Computed values

DSH run on UBi2O6 [#164] finished: computed min. direct gap = 3.719 eV
PET-OMat-S (machine-learned potential) run on CrTa4NbSi6 [#10] finished: ΔEf = -0.01 eV per atom
r2SCAN run on Co5Ir [#123], -1.5% biaxial strain in the (001) plane finished: magnetic moment = 1.66 μ_B/atom
HSE06 run on Y2HfN2S2 [I4/mmm], on the lattice of La2HfN2S2 finished: computed VBM–CBM gap = 1.88 eV
mBEEF run on Cs2NaScCl6 double perovskite [#225], -2% biaxial strain in the (001) plane finished: strain energy = 4.591 meV per atom, average in-plane stress (tensile positive) = -1.031 GPa
r2SCAN+rVV10 run on cinnabar-type HgSe [#154] finished: threshold energy for strong absorption (10 per micrometer) = 2.223 eV, optical reflectance for 589 nm light = 37.95 %, n(589 nm) = 4.195, 589 nm extinction coefficient = 0.234, n(193 nm) = 1.079, 193 nm extinction coefficient = 1.711 [experiment: HgSe (F-43m): refractive index 3.46 (at 589 nm)]
PBEsol run on Co3P4 [#71] finished: lattice parameter along the a axis = 2.525 Å, cell length b = 3.284 Å, cell length c = 21.15 Å, mean first-shell distance at the Co site = 2.372 Å
MEAM (force field) run on CrNi8 [#139] finished: elastic constant C44 = 123.5 GPa, Voigt-Reuss-Hill Poisson ratio ν_VRH = 0.300, longitudinal acoustic velocity (polycrystalline average) = 5.862 km/s, polycrystalline shear wave velocity = 3.132 km/s, elastic Debye temperature θD = 468.2 K
PBEsol run on Si8Ge3C3Sn2 [#6] finished: atomic volume = 17.8 Å³/atom
PBEsol run on Fe6GaSn [#187] finished: ΔEf = -0.05 eV per atom
r2SCAN run on UFeAl [#189] (remark: doubtful) finished: magnetic moment = 0.21 μ_B/atom
BEEF-vdW run on AlTeS [#14], +1.5% shear strain between [010] and [001] finished: computed VBM–CBM gap = 0.00 eV
MS-B86bl run on Pb2CdSnS4 [#160], on the lattice of Pb2CdSnSe4 finished: computed VBM–CBM gap = 1.20 eV
WC run on Na2PtS2 [#71] (remark: doubtful: it includes the strain energy of another functional's geometry) finished: ΔEf = -0.88 eV per atom
PBEsol+SOC run on AuSn [#123] finished: computed VBM–CBM gap = 0.00 eV [experiment: AuSn (B8_1, P63/mmc): band gap 0 eV (a metal, no gap)]
PBEsol run on SnMg2F6 [#189], +1% uniaxial strain along [0001] finished: computed VBM–CBM gap = 3.94 eV
LDA run on orthorhombic SiS2 [#72], +2% uniaxial strain along [001] finished: computed VBM–CBM gap = 2.74 eV
MS-B86bl run on MnFe2Si [Fm-3m] (remark: doubtful: the run may have ended in a false, metastable or unconverged electronic or spin state) finished: electronic DOS in a window of about ±0.2 eV centered on the Fermi energy = 0.981 states/eV per atom, average Fermi velocity = 1.337 10⁵ m/s, largest atomic spin magnetic moment = 2.631 Bohr magnetons
rVV10 run on TaSn2S6 [C2/m] finished: electronic DOS in a window of about ±0.2 eV centered on the Fermi energy = 0.241 states/eV per atom, G_VRH = 21.39 GPa, VRH Young's modulus = 53.71 GPa, Voigt-Reuss-Hill Poisson ratio ν_VRH = 0.255
HSE06+BSE run on CdTlN3O6 [R3] finished: binding energy of the lowest zero-momentum exciton = 2.446 eV, EX (lowest bright state) = 3.148 eV
HSE06 run on CoSnTe [#14] finished: computed min. direct gap = 0.508 eV, median energy of optical transitions = 2.421 eV
r2SCAN run on Al7As3P4 [#160] finished: directionally averaged hole effective mass (harmonic mean) = 0.418 m_0
rev-vdW-DF2 run on TaSn2S2Se4 [#12] finished: atomic volume = 24.4 Å³/atom
r2SCAN run on Na2CuAsO4 [#1] finished: calculated density = 3.829 g/cm3, average nearest-neighbor distance = 1.887 Å, lattice parameter along the a axis = 4.922 Å, cell length b = 4.966 Å, cell length c = 5.582 Å, mean first-shell distance at the Na site = 2.397 Å
PBEsol run on Mn3N2 [#139] (remark: not the ground state) finished: lattice parameter along the a axis = 2.796 Å, cell length c = 11.86 Å, calculated density = 6.903 g/cm3, average nearest-neighbor distance = 1.896 Å, distance from manganese to the closest atom in its first coordination shell = 1.859 Å, distance from Mn to its farthest first-shell neighbor = 1.995 Å [experiment: a = 2.974, c = 12.126 Å (tetragonal)]
PBEsol run on Rh2Pt2Ni3Al7 [#123] finished: atomic volume = 12.9 Å³/atom
LDA run on bcc Tl finished: incompressibility = 44 GPa [experiment: Tl (P63/mmc): bulk modulus 36 GPa]
HISS run on Mn7Pd9 [#139] finished: computed VBM–CBM gap = 0.00 eV
optB86b-vdW run on Ti2WGa2 [#127] finished: electronic DOS in a window of about ±0.2 eV centered on the Fermi energy = 0.618 states/eV per atom
r2SCAN run on Ca3Sc2O6 [#139], on the lattice of Ca3Al2O6 (remark: doubtful) finished: electron effective mass = 1.20 m_0
r2SCAN run on Hf2Ni4ZnGa [#164], +1.6% uniaxial strain along [1-100], other dimensions held finished: optical reflectance for 589 nm light = 46.73 %, n(589 nm) = 2.627, 589 nm extinction coefficient = 2.564, n(193 nm) = 1.385, 193 nm extinction coefficient = 2.189
r2SCAN run on CaAgAs [#187] finished: calculated density = 5.473 g/cm3, average nearest-neighbor distance = 2.779 Å, lattice parameter along the a axis = 4.444 Å, cell length c = 11.86 Å, ⟨dNN⟩ (As site, 3-fold coordination) = 2.569 Å